{"formula": "Zr3NbAl2C2", "sg": "P3m1", "xc": "HSE06", "density of states within about 0.4 eV of the Fermi level [states/eV per atom]": 0.283}
{"formula": "CoPt2Ni4 (11-20)", "sg": "R3m", "case": "thickness t = 5.2 Å", "xc": "r2SCAN", "surface energy [J/m2]": 2.11}